First-principles data

Compound  Symmetry  Case  Method  Remark  Electron effective mass m* [mₑ]
triclinic C26H26Br2N2Se3  P-1, No. 2  -  OFR2  -  1.77
C4H10F4PbS2  P21/c  -  r2SCAN+D3(BJ)  doubtful: the result may have an error that comes from the set-up or the analysis  6.11
triclinic C6H2B2Cl2Se4  P-1, No. 2  (001) in-plane biaxial strain of -3%  HSE06+D3(BJ)  -  1.15
tetragonal PbMgSeTe  P4mm, No. 99  -  TASK  doubtful  0.20
Cl  Cmce  -  r2SCAN+D3(BJ)  -  3.02
orthorhombic Lu2NiO4  Fmmm, No. 69  -  HISS  -  0.38
tetragonal Ca2Cu2ZnO2S2  I4/mmm, No. 139  (100) in-plane biaxial strain of -3%  PBEsol  -  0.24
monoclinic CaK2I4  C2/m, No. 12  -  PBEsol  doubtful  0.70
RbAgCdS2  P2/c  -  r2SCAN  -  0.37
tetragonal MgAg2ZrSe4  I-4, No. 82  -  M06-SX  -  0.65
C7H5IO2  P21  -  rMGGAC  -  4.12
rhombohedral Al6MoO12  R-3, No. 148  -  MS1  doubtful  6.55
tetragonal Sr3Hf2S7  I4/mmm, No. 139  -  PBEsol  -  0.22
tetragonal strontium zirconium oxide  I4/mcm, No. 140  pressurized to 3 GPa  r2SCAN  -  0.69
C2H6Mg  P21/c  -  optB86b-vdW  -  0.46
C24H14N2O2Te2  P21/c  -  PBEsol  doubtful  4.21